Simulation summary

With r²SCAN, we obtain for an O vacancy with added N near the interface of amorphous HfO2 on amorphous InGaZn4O7 (0.9 Å into the amorphous InGaZn4O7 from interface 2) (remark: one site in one model; a metastable level in HSE06; the glass itself may hold the carrier; includes a wider rearrangement of the stack; the same calculation in HSE06 missed its lab check) a transition level above valence band of amorphous InGaZn4O7 (+3/+2) of 1.06 eV and a transition level above valence band of amorphous InGaZn4O7 (+1/0) of 1.21 eV.

With HISS, we obtain for near-interfacial V_O defect with one N atom added, a-Al₂O₃ on a-InGaZn₄O₇ (0.2 Å into the amorphous InGaZn4O7 from interface 2) (remark: one site in one model; the same calculation in HSE06 missed its lab check) a transition level above valence band of amorphous InGaZn4O7 (+2/0) of 2.32 eV.